Simulation summary

Task: estimate the DFT-r2SCAN result for Cd15Be8ZrO24 (P1).
Answer: formation enthalpy -1.8 eV per atom

Task: estimate the DFT-r2SCAN result for CuAu₃ (Pm3̄m, cubic).
Answer: formation enthalpy 0.0 eV per atom
When CuAu3 (phase not stated) is measured, the formation enthalpy is -16.1 kJ/mol (298 K).

Task: estimate the DFT-r2SCAN result for CaCu₄Al₈ (I4/mmm, tetragonal).
Answer: formation enthalpy -0.3 eV per atom

Q: What does DFT-r2SCAN give for V₅Ge₂B (I4/mcm, tetragonal)?
A: The formation enthalpy is -0.5 eV per atom.

Q: What does r2SCANh give for AgAlSnS₄ (I4̄, tetragonal)?
A: The formation enthalpy is -0.7 eV per atom.

Q: What does DFT-r2SCAN give for Nb₄CrSi₃ (I4/mcm, tetragonal)?
A: The formation enthalpy is -0.6 eV per atom.

Q: What does r2SCAN+rVV10 give for α-MgSO₄?
A: The formation enthalpy is -2.2 eV per atom.
Measurements on it find a formation enthalpy of -1284.9 kJ/mol, or -2.2195 eV/atom (298 K).

Task: estimate the DFT-r2SCAN result for pyrochlore Pr₂Hf₂O₇.
Answer: formation enthalpy -3.8 eV per atom

Task: estimate the r2SCAN+rVV10 result for Ag₃₂RhSn₇Se₃₂ (Cm, monoclinic).
Answer: formation enthalpy -0.2 eV per atom

Task: estimate the r2SCAN+U result for Mn₄OF₆ (P4₂/nmc, tetragonal).
Answer: formation enthalpy -2.8 eV per atom

Q: What does r2SCAN+rVV10 give for AgPbSbTe₃ (Imm2, orthorhombic)?
A: The formation enthalpy is -0.2 eV per atom.

Q: What does r2SCAN+rVV10 give for CdGa₂Cl₈ (Pc, monoclinic)?
A: The formation enthalpy is -1.4 eV per atom.